Calculated properties

crystal & system & method & remark & net Bader charge of the chlorine atom in the ground state [e] & final-state Bader charge of Cl, including the core-hole charge [e] & extra electrons in the adsorbate's Bader volumes with the core hole relative to the ground state (overestimate of charge transfer) \\
\hline
hydroxylated monoclinic HfO2(001), with 7.6 bridging OH per nm² & Cl atom (bonded to Al, and to Hf of the surface) of intact adsorbed AlCl3, coverage 0.95 per nm² & r²SCAN on r²SCAN+rVV10 geometries & at best metastable, as a reacted form is lower & -0.78 & 0.00 & 0.14 \\